First-principles data

When the (010) surface plane of NaTlBr4 (space group P21/c) is calculated with r2SCAN+rVV10, the specific surface energy is 0.14 J/m2.
We ran r2SCAN+rVV10 on the (0001) surface plane of SrHgSn (space group P63mc) and found that its specific surface energy is 0.84 J/m2.
When the (231) surface of CeMnFeB6 (space group Pbam) is calculated with DFT (r2SCAN), the specific surface energy is 2.02 J/m2.
When the (10-11) surface plane of LiZnIn3Bi4 (space group R3m) is calculated with r2SCAN+rVV10, the specific surface energy is 0.54 J/m2.
When the (10-10) surface plane of ScBeCH (space group P63mc) is calculated with DFT (r2SCAN), the specific surface energy is 1.16 J/m2.
We ran DFT (r2SCAN) on the (001) surface of CuCoSe2 (space group Cm) and found that its specific surface energy is 0.31 J/m2.
We ran DFT (r2SCAN) on the (001) surface of Rb3AsTeS3 (space group Pnma) and found that its specific surface energy is 0.19 J/m2.
We ran DFT (r2SCAN) on the (201) surface plane of Be2BCN (space group Pmmn) and found that its specific surface energy is 0.68 J/m2.